Computed values

r²SCAN+rVV10 predicts that orthorhombic barium gold phosphide BaAu2P4 in Fddd, No. 70 has a minimum optical phonon frequency at q = 0 of 23 cm⁻¹ and a maximum zone-center phonon frequency with LO-TO splitting of 456 cm⁻¹.